Simulation summary

Compound, Symmetry, Case, Method, Result
CoCuAl, No. 74, -, MS-PBEl, magnetization M 0.34 Bohr magnetons per atom
TiSnTe4, No. 36, -, HSE06, calculated energy gap 0.57 eV
C18Br6, No. 43, P = 1.5 GPa, r²SCAN+D3(BJ), lowest optical phonon frequency at Γ (imaginary shown as negative) 19.48 cm⁻¹
Sc2AlN3, No. 8, -, PBEsol, mean Sc-site bond distance (CN = 4) 2.105 Å